First-principles data

At the LAK + Boltzmann transport with a constant mean free path level, intermetallic Li2Sn5 in P4/mbm, #127 (r2SCAN lattice parameters and atomic positions) (remark: not checked against measurements) shows a transverse orbital magnetoresistance Δρ/ρ (averaged over three axes, with field times mean free path at 100 T nm) of 7.0 %, a transverse orbital magnetoresistance Δρ/ρ (averaged over three axes, with field times mean free path at 1000 T nm) of 110 %, a longitudinal orbital magnetoresistance Δρ/ρ (averaged over three axes, with field times mean free path at 100 T nm) of 3.6 % and a longitudinal orbital magnetoresistance Δρ/ρ (averaged over three axes, with field times mean free path at 1000 T nm) of 45 %.